monoclinic HfO2, substitutional N impurity at the O site (N_O), C1-symmetric defect at the 3-fold O site, q = +2 by PBEsol at r2SCAN's lattice => N–O bond length at the defect 1.392 Å